First-principles data

## P on Si's site with added H near the interface of nitrided SiO2 on 4H-SiC(11-20), 2.2 Å into the 4H-SiC from interface 1
HSE06 results
remark: one site in one model; its depth differs with its charge; this method missed its lab check
isotropic P-31 hyperfine coupling of the atom with the most spin at charge state +1: 1371.3 MHz